Sc4Ni2Pt (R-3m) by r2SCAN => mean interband ε2 from 800 to 2500 nm 37